First-principles data

CdHg<sub>6</sub>Te<sub>7</sub> (P1, #1), neutral mercury vacancy (site 2 of 6), 28-site supercell; PBEsol; avg. 1NN radial relaxation around the defect (+ outward, − inward) -0.306 Å; maximum host-atom displacement Δr<sub>max</sub> 0.350 Å
La3CrAlS7 (P63), neutral La vacancy, 24-atom cell; r2SCAN; avg. 1NN radial relaxation around the defect (+ outward, − inward) 0.030 Å; maximum host-atom displacement Δr<sub>max</sub> 0.205 Å
GaAl3N2As2 (P3m1), neutral N vacancy (next to 4 Al), 32-atom cell; r2SCAN; avg. 1NN radial relaxation around the defect (+ outward, − inward) -0.023 Å; maximum host-atom displacement Δr<sub>max</sub> 0.569 Å
TaNb<sub>2</sub>MoS<sub>8</sub> (Pmm2, #25), neutral niobium vacancy (site 1 of 2), 24-site supercell; r²SCAN+D3(BJ); avg. 1NN radial relaxation around the defect (+ outward, − inward) 0.060 Å; maximum host-atom displacement Δr<sub>max</sub> 0.118 Å
Ta2Pt9Ni (P4/mmm), neutral Pt-on-Ta antisite, 24-atom cell; r2SCAN; avg. 1NN radial relaxation around the defect (+ outward, − inward) 0.029 Å; maximum host-atom displacement Δr<sub>max</sub> 0.109 Å
Cd2Zn4S3Se3 (Pmm2), neutral Cd vacancy (next to 2 S and 2 Se), 24-atom cell; r2SCAN; avg. 1NN radial relaxation around the defect (+ outward, − inward) -0.139 Å; maximum host-atom displacement Δr<sub>max</sub> 0.150 Å
BiP (P2/m), neutral P vacancy, 32-atom cell; r2SCAN (remark: doubtful: the result may have an error that comes from the set-up or the analysis); avg. 1NN radial relaxation around the defect (+ outward, − inward) -0.626 Å
HgZnS<sub>2</sub> (Pm, #6), neutral sulfur vacancy (site 2 of 6), 24-site supercell; r2SCAN; avg. 1NN radial relaxation around the defect (+ outward, − inward) -0.319 Å; maximum host-atom displacement Δr<sub>max</sub> 0.612 Å